DFT results

compound, space group, case, method, remark, result
CaTi2WO8, "C2/m, no. 12", "(100) facet, film thickness 10.5 Å", r2SCAN meta-GGA, -, VBM depth below vacuum 7.0 eV
MnIr2Co, "I-4m2, no. 119", -, TM, -, DOS within ~0.2 eV of EF 0.894 states/eV per atom; Fermi velocity averaged over the Fermi surface 3.488 10⁵ m/s; spin polarisation near the Fermi level 26.23 %; maximum atom-resolved spin moment 2.502 μ_B
Rb2N3I, "P4/mbm, no. 127", "(100) facet, film thickness 12.4 Å", GGA-PBEsol, -, calculated band gap Eg 4.0 eV
Ga3AlSe4, P3m1, "As substituting for Se (site 5 of 8), 1 in 24", r2SCAN meta-GGA, doubtful: it includes the strain energy of another functional's geometry, ΔE_sub 1.6 eV
BaCuBiSe3, P21/m, -, HSE06 hybrid DFT, -, calculated direct band gap 1.512 eV
InAlAsSb, P3m1, "neutral Al vacancy, 36-atom cell, from the pure elements", SevenNet-0+D3(BJ) (machine-learned potential), -, defect formation enthalpy ΔHf 1.4 eV
SrZrN2, Imma, -, GGA-PBEsol, -, calculated band gap Eg 0.0 eV
LaRh6In5, "Cmmm, no. 65", "(010) facet, film thickness 13.6 Å", r2SCAN meta-GGA, -, average nearest-neighbor distance 2.760 angstrom; slab thickness between the outermost nuclei 11.86 angstrom; minimum interatomic distance 2.721 angstrom
monoclinic FeAsO4, -, "(010) facet, film thickness 12.2 Å", r2SCAN+rVV10, not the ground state, maximum atom-resolved spin moment 3.965 μ_B
Cu4GaP10, "R3m, no. 160", "neutral Cu monovacancy (V_{Cu}) (6-fold site), relative to the pure elements, supercell of 30 atoms", GGA-PBEsol, -, defect formation enthalpy ΔHf 1.8 eV
Y8Ag2Ga, -, "(100) thin film, thickness: approx. 8 Å, indexing: ordered cell", mBEEF, -, calculated band gap Eg 0.0 eV
AgCu, "Cmmm, no. 65", "(001) facet, film thickness 12.4 Å", HSE06 hybrid DFT, -, vacuum work function 4.0 eV
MgPt2Ga, P63/mmc, -, DFT-LDA, -, DOS within ~0.4 eV of EF 0.387 states/eV per atom
HgZnS2, R3m, -, Stillinger-Weber (force field), -, atomic volume 22 Å^3/atom
TaMn3Cr2, "Cmmm, no. 65", -, GGA-PBEsol, -, formation energy from the elements 0.0 eV per atom
ZnN6, "P1, no. 1", "P dopant on a N site (P_{N}) (site 5 of 8), substitution level 1/24", r2SCAN meta-GGA, doubtful: the cell isn't fully relaxed, ΔE_sub 0.7 eV